First-principles data

At the r²SCAN+rVV10 level, the (-111) surface of triclinic Bi1 F40 Sb7 [P-1] shows a surface energy of 0.14 J/m2.